formula & symmetry & case & theory & remark & E$_m$ along [010] (no ZPE) [eV] & activation energy for migration parallel to [010] including r2SCAN zero-point energy [eV] \\
\hline
TiSi & Pnma & He migration by the interstitial mechanism & RPBE on rescaled r2SCAN geometries & not checked against measurements & 0.31 & 0.32 \\